| formula | space group | method | result |
|---|---|---|---|
| AuPdLa$_2$ | Pmc2$_1$, no. 26 | r2SCAN | average net Bader charge per La atom 1.41 e; average net Bader charge per Pd atom -1.34 e; average net Bader charge per Au atom -1.48 e |
| Rh$_4$RaO$_8$ | R$\bar{3}$m, no. 166 | r2SCAN | average net Bader charge per Ra atom 1.73 e; average net Bader charge per Rh atom 1.47 e; average net Bader charge per O atom -0.95 e |